DFT results

Compound  System  Theory  Remark  Result
free-standing HfO2(111) (cubic P-43m parent phase, thickness of 8 cation layers)  adsorbate-free, no symmetry breaking allowed  r²SCAN+rVV10  not checked against measurements; keeps its phase only while its symmetry is held  mean M–(μ_3-O) bond distance on the face with the lower vacuum energy level 2.21 angstrom; average QTAIM atomic charge of O coordinated to 3 cations at the surface with the lower vacuum level -1.35 e; mean M–(μ_4-O) bond distance on the face with the lower vacuum energy level 2.18 angstrom; average QTAIM atomic charge of O coordinated to 4 cations at the surface with the lower vacuum level -1.34 e
Pca2_1 ZrO2 (111) slab in vacuum (3 cation layers)  c as the polar axis, 4 O removed from each side per 46 Å² cell, 2 F added for every O removed  r²SCAN+rVV10  not checked against measurements; it may have no barrier to the lower form; only metastable  mean d(M–O_3c) at the P⁻ surface 2.04 angstrom; mean Bader charge on O atoms coordinated to 3 cations on the negatively poled surface -1.25 e; mean d(M–O_4c) at the P⁻ surface 2.23 angstrom; mean Bader charge on O atoms coordinated to 4 cations on the negatively poled surface -1.35 e
a free-standing (211) film of 5 cation layers cut from antipolar orthorhombic (Pbca) Hf0.5Zr0.5O2  indexed on a 10.0 × 5.2 × 5.1 Å cell, Hf and Zr in alternate planes, with 4 H2O taken up on each face per 90 Å² cell  r²SCAN+rVV10  not checked against measurements; sensitive to the arrangement of H  mean M–(μ_3-O) bond distance on the face with the lower vacuum energy level 2.14 angstrom; average QTAIM atomic charge of O coordinated to 3 cations at the surface with the lower vacuum level -1.32 e; mean M–(μ_4-O) bond distance on the face with the lower vacuum energy level 2.17 angstrom; average QTAIM atomic charge of O coordinated to 4 cations at the surface with the lower vacuum level -1.34 e; average cation–OH bond length for OH coordinated to 1 cation on the lower-vacuum-level face 2.10 angstrom; avg. Bader charge of 1-fold cation-coordinated OH on the slab face with lower E_vac -0.69 e